PET-MAD-S 1.6 (machine-learned potential) predicts that C3 Nb1 Si2 (#156) has a stiffness matrix element C44 of 76.51 GPa, a Voigt-Reuss-Hill Poisson ratio ν_VRH of 0.267, a polycrystalline longitudinal elastic wave velocity vl of 8.956 km/s, a S-wave velocity of the polycrystalline material of 5.049 km/s and a Debye temperature from elastic constants of 738.9 K.
r2SCAN gives CaMnBiBr (Pmm2) (remark: not the ground state; doubtful) a near-Fermi-level density of states (DOS, window half-width ≈ 0.2 eV) of 0.051 states/eV per atom and an electron spin polarization in an energy window around EF of 52.36 %.
PBE predicts that Co4 In1 Mn1 (#186) has a volume per atom of 13 Å^3/atom.
MEAM (force field) gives Cu5 Pt1 (#65) (+2% strain applied along the [001] axis) a strain-induced change in total energy of 1.127 meV/atom and an axial stress under uniaxial loading (tensile positive) of 1.508 GPa.
PBEsol gives Al3 Ga2 N1 P4 (#8) a volume per atom of 18 Å^3/atom.
MACE-MPA-0 (machine-learned potential) gives Cu6 S5 Se1 (#156) a bulk elastic modulus of 71 GPa.
MACE-MPA-0 (machine-learned potential) predicts that Ag2 K1 P1 S4 (#121) has a Voigt–Reuss–Hill shear modulus of 11.71 GPa, a Hill-averaged Young's modulus of 31.46 GPa, a stiffness matrix element C11 of 61.33 GPa, a stiffness matrix element C12 of 37.29 GPa, a stiffness matrix element C13 of 28.19 GPa and a stiffness matrix element C33 of 29.11 GPa.
revPBE gives Au2 Co1 Cu1 (#12) a net spin moment of 0.4 μB/atom.
LDA predicts that ordered ZnS0.6Te0.4 (#160) has a stiffness matrix element C44 of 26.15 GPa.
LDA gives Hg1 Pb1 S1 Te1 (#160) (remark: doubtful: the gap is so narrow that the bands may be inverted) an electron effective mass m* of 0.39 m_e.
AM05 predicts that F1 H2 Sc1 (#123) (remark: without LO-TO splitting) has a top zone-centre optical mode of 1436 cm^-1.
PET-MAD-S 1.6 (machine-learned potential) predicts that TiO2-II (#60) (-0.5% strain applied along the [001] axis) (remark: without LO-TO splitting) has a top zone-centre optical mode of 799 cm^-1. In the lab, unstrained TiO2 (rutile, P42/mnm) shows a highest zone-centre phonon of 826 cm⁻¹ (single crystal, B2g mode).
PBE predicts that alpha-ZnCl2 has a calculated bandgap energy of 4.1 eV.
LDA gives O6 Si2 Sn1 (#21) a formation energy of -2.6 eV/atom.
PBEsol predicts that HgBe3S2Se2 (Pmm2) has a formation energy of -0.7 eV/atom.
PBEsol gives Al2PAs (R3m) (-0.5% uniaxial strain along [1-100]) (remark: without LO-TO splitting) a top zone-centre optical mode of 417 cm^-1.